Computed values

According to r2SCAN, lithium dissolved at low concentration in ZrTi<sub>5</sub>C<sub>3</sub> (space group C2/m) has a heat of solution of Li of 2.00 eV, a heat of solution of Li at saturation of 2.00 eV and a change of volume by one atom of Li of 3.1 Å³.
According to r2SCAN, lithium dissolved at low concentration in Co<sub>6</sub>Ge<sub>2</sub>Si (space group Amm2) has a heat of solution of Li of -0.47 eV, a heat of solution of Li at saturation of 0.01 eV and a change of volume by one atom of Li of 0.5 Å³.
According to r2SCAN, lithium dissolved at low concentration in MAX-phase Hf<sub>2</sub>SnN has a heat of solution of Li of -0.45 eV, a heat of solution of Li at saturation of 0.21 eV and a change of volume by one atom of Li of -2.2 Å³.
According to r2SCAN, lithium dissolved at low concentration in Ti<sub>4</sub>N<sub>5</sub> (space group I4/m) has a heat of solution of Li of -0.73 eV, a heat of solution of Li at saturation of 1.34 eV and a change of volume by one atom of Li of 2.4 Å³.
At the r2SCAN level, a dilute Li solute in YZr4N6 (space group Cmcm) shows a heat of solution of Li of -1.01 eV, a heat of solution of Li at saturation of 0.11 eV and a change of volume by one atom of Li of -2.7 Å³.
At the r2SCAN level, lithium dissolved at low concentration in Nb<sub>4</sub>GaC<sub>2</sub> (space group Cmcm) shows a heat of solution of Li of 0.76 eV, a heat of solution of Li at saturation of 1.03 eV and a change of volume by one atom of Li of -1.7 Å³.
According to r2SCAN, lithium dissolved at low concentration in FeAlSi<sub>2</sub> (space group Cmcm) has a heat of solution of Li of -0.05 eV, a heat of solution of Li at saturation of 0.67 eV and a change of volume by one atom of Li of -0.3 Å³.
At the r2SCAN level, lithium dissolved at low concentration in tetragonal Pt<sub>2</sub>Si shows a heat of solution of Li of -1.12 eV, a heat of solution of Li at saturation of 0.10 eV, a change of volume by one atom of Li of -3.1 Å³ and a binding energy of Li with a vacancy of -0.34 eV.